BiMg₂VO₆ (Cmcm, orthorhombic) by HSE06 → calculated direct band gap 4.68 eV, calculated energy gap including spin-orbit interaction 4.35 eV
ThHfO₄ (C2/c, monoclinic) by r2SCAN → heat of formation -3.9 eV/atom
columbite-type nickel metavanadate by r2SCAN+U → rigidity modulus 75 GPa, modulus of elasticity 196 GPa
Sc₃Zr₂Bi₃ (P6₃/mcm, hexagonal), (101̄0) slab by r2SCAN (remark: on the Sc side of (10−10), C next to Zr, H to Sc and Zr) → DFT-r2SCAN reaction barrier for CH₄ dissociation starting from the free molecule and clean surface 0.30 eV, r²SCAN barrier height ΔE‡ for dissociating adsorbed CH₄ 0.44 eV, transition-state (TS) energy for CH₄ splitting at the r2SCAN level 0.30 eV, EFS(CH₄ dissociation, adjacent fragments, r²SCAN) -0.57 eV
ScMo3 (Fm-3m), (310) surface by r2SCAN → specific surface energy 2.1 J/m²
TaNbC2 (P63/mmc), (10-12) surface by r2SCAN → workfunction 4.7 eV
Mg₇GeV₁₅O₃₁(OH) (P1, triclinic) by r2SCAN+U → heat of formation -2.6 eV/atom
Ti₂Mo₂Mn (R3̄m, rhombohedral), compare: elements by PBEsol → V0 (PBEsol) 14.35 Å³ per atom, energy of formation ΔEf (GGA-PBEsol) -0.172 eV/atom, maximum local magnetic moment (PBEsol) 0.00 μ_B
Ni₆As₇ (P6̄m2, hexagonal) by r2SCAN → V/N 15 Å³ per atom
KHgSnNb₃S₆ (P6₃, hexagonal) by r2SCAN+rVV10 → V/N 21 Å³ per atom
Hf2TaGe2 (P4/mbm), (211) surface by r2SCAN → specific surface energy 2.0 J/m²
BaCa3Cu4N4 (P-42m) by r2SCAN → B0 94 GPa